Simulation summary

| Compound | Theory | Al-H distance in the transition state (breaking bond) [Å] | Magnitude of the transition state's imaginary frequency (rigid slab) [cm-1] | Net Bader charge on the adsorbate in the transition state [e] | Zero-point correction to the forward barrier [eV] |
|---|---|---|---|---|---|
| the reaction AlH2(CH3)* → AlH(CH3)* + H* on Al-terminated D023-ZrAl3(110) | rev-vdW-DF2 | 3.09 | 263 | -1.23 | -0.07 |